Computed values

## monoclinic hafnium cobalt germanide Hf₂CoGe in P2₁/m
DFT-r2SCAN results
enthalpy of formation: -0.6 eV/atom